crystal & system & theory & remark & log10 k$_{fwd}$ (k$_{fwd}$ in s⁻¹, adsorbed reactant) at 250 °C \\
\hline
clean molybdenum (110) surface & reaction [C4H7O]* + Hf(NMe2)4 → NMe2* + [C4H7O]Hf(NMe2)3* (Hf(NMe2)4 = tetrakis(dimethylamido)hafnium) at a full inhibitor layer of butanal (bound by butanal → C4H7O* + ½ H2; 5.9 per nm²), 10 Pa gas pressure, 1.54 nm² cell & transition-state theory on rev-vdW-DF2//r2SCAN+rVV10 & not checked against measurements; from a constrained structure, not a true saddle; with estimated vibrations & -47.6 \\
clean tungsten (110) surface & reaction Hf(NMe2)4 → Hf(NMe2)3* + NMe2* (Hf(NMe2)4 = tetrakis(dimethylamido)hafnium) at a full inhibitor layer of benzenethiol (bound by PhSH → C6H5* + S* + ½ H2; 2.0 per nm²), 10 Pa gas pressure, 1.48 nm² cell & transition-state theory on rev-vdW-DF2//r2SCAN+rVV10 & not checked against measurements; the inhibitors move aside, over an unknown barrier; with estimated vibrations & -4.5 \\
bare TiN(100) slab & reaction acetone → C3H5O* + H* (by C-H scission, with the H going to the surface's N), 10 Pa gas pressure, 1.16 nm² cell & transition-state theory on rev-vdW-DF2//r2SCAN+rVV10 & this method missed its lab check on sticking probabilities; its electronic state is in doubt; with estimated vibrations & 6.2 \\
clean ruthenium (0001) surface & reaction OctPO3H2 → C8H18O3P* + H* (by C-H scission; OctPO3H2 = octylphosphonic acid), 10 Pa gas pressure, 1.57 nm² cell & transition-state theory on rev-vdW-DF2//r2SCAN+rVV10 & this method missed its lab check on sticking probabilities; crowded by its periodic images; with estimated vibrations & 6.5 \\
a-SiO$_{2}$ (4.1 OH/nm²) & reaction O-H* + Hf(OtBu)4 → O-Hf(OtBu)3* + tBuOH (Hf(OtBu)4 = tetrakis(tert-butoxo)hafnium) at a full inhibitor layer of butylphosphonic acid (bound by BuPO3H2 + OH* → PC4H10O3* + H2O; 3.4 per nm²), 10 Pa gas pressure, 1.45 nm² cell & transition-state theory on optB88-vdW//r2SCAN+rVV10 & not checked against measurements; crowded by its periodic images; from a constrained structure, not a true saddle; one patch of a glass that a learned potential made; other bonds change too; the slab has a lower form; with estimated vibrations & -58.1 \\
amorphous Si3N4 with 4.3 NH2 and 4.3 NH per nm² & reaction N-H* + Si2Cl6 → N-SiCl3* + SiHCl3, 1.16 nm² cell, gas at 10 Pa & transition-state theory on rev-vdW-DF2//r2SCAN+rVV10 & this method missed its lab check on sticking probabilities; a higher saddle may lie on the way; includes a surface proton's move; its edge-sharing tetrahedra may be unusually reactive; one patch of a glass that a learned potential made; the slab has a lower form; with estimated vibrations & 6.3 \\
a-Al$_{2}$O$_{3}$ (7.2 OH/nm²) & reaction [C11H19O2]* + Mo(CO)6 → [C11H19O2]Mo(CO)5* + CO at a full inhibitor layer of 2,2,6,6-tetramethyl-3,5-heptanedione (enol) (bound by Hthd + OH* → C11H19O2* + H2O; 1.8 per nm²), less one molecule per cell,, 10 Pa gas pressure, 1.11 nm² cell & transition-state theory on rev-vdW-DF2//r2SCAN+rVV10 & not checked against measurements; one patch of a glass that a learned potential made; the slab has a lower form; with estimated vibrations & -5.5 \\
a-HfO$_{2}$ (6.7 OH/nm²) & reaction O-H* + HfCp2Me2 → O-Hf(C5H5)Me2* + CpH (HfCp2Me2 = bis(cyclopentadienyl)dimethylhafnium) at a full inhibitor layer of butanethiol (bound by BuSH + OH* → C4H9S* + H2O; 3.3 per nm²), 10 Pa gas pressure, 1.19 nm² cell & transition-state theory on ωB97M-V//r2SCAN+rVV10 & not checked against measurements; a surface atom is drawn up, over an unknown barrier; an unconfirmed saddle; one patch of a glass that a learned potential made; with estimated vibrations & -18.9 \\